Calculated properties

Formula, Space group, Case, Method, Remark, Result
Hf2SnO5, Cmmm, -, r²SCAN, -, net magnetic moment 0.0 μB/atom
BaPdTeO6, P312, (0001)-oriented surface, r²SCAN, -, ionization energy 3.6 eV
BaSm2O4, Pnma, -, HSE, 4f levels left out, computed least direct gap 4.62 eV
CdZn4Se4S, Imm2, "neutral Zn vacancy, Zn-rich conditions", r²SCAN+rVV10, -, formation energy 3.8 eV